Simulation summary

## tetragonal LiAl3As2Se2 (P-4m2)
PBEsol results
static dielectric constant ε0: 9.3

## KNbS3 (Amm2)
r²SCAN results
remark: doubtful: it relaxed to a cell whose proportions differ from the given one's by over 8%
hole conductivity effective mass (directional harmonic mean): 0.649 m_0

## K2Li2SeTe (P4mm), -1.2% uniaxial strain along [110]
r²SCAN+D3(BJ) results
calculated band-gap energy: 3.09 eV

## SrAuCuSi2 (I-4m2), -1.6% uniaxial strain along [001]
r²SCAN results
mean strain normal to the load axis: 0.550 %

## rhombohedral In3Al2As3Sb2 (R3m), -1.5% biaxial strain in the (10-10) plane
HSE06 results
calculated band-gap energy: 0.20 eV

## cubic TiPH (F-43m)
BLYP results
ΔHf: -0.21 eV atom⁻¹

## tetragonal HfRuCuSi2 (I-4m2)
AM05 results
V/N: 14.3 Å^3/atom

## PtS (P42/m), -0.75% biaxial strain in the (001) plane
PBEsol results
remark: without LO-TO splitting
top zone-centre optical mode: 448 cm-1

## tetragonal strontium metatantalate (P4/mmm)
HSE06+BSE results
BSE refractive index at 589 nm: 2.293

## RbCsPtF6 (P312)
SOGGA results
remark: without LO-TO splitting
top zone-centre optical mode: 573 cm-1

## BaCoS2O8 (C2/m)
r²SCAN+rVV10 results
ΔHf: -1.98 eV atom⁻¹

## rhombohedral Hg2Zn3S3Se2 (R3m)
r²SCAN results
remark: without LO-TO splitting
top zone-centre optical mode: 332 cm-1

## Y2Pd4SnSi3 (Amm2)
PET-OMat-S (machine-learned potential) results
K0: 114 GPa

## rhombohedral Al4PAs2Sb (R3m)
r²SCAN results
hole conductivity effective mass (directional harmonic mean): 0.282 m_0

## tetragonal Ta2Pb (I4/mmm), -3.6% biaxial strain in the (110) plane
HSE06 results
remark: without LO-TO splitting
top zone-centre optical mode: 196 cm-1

## tetragonal Cs4NaLi3Se4 (I-42m)
PBEsol results
ΔHf: -1.18 eV atom⁻¹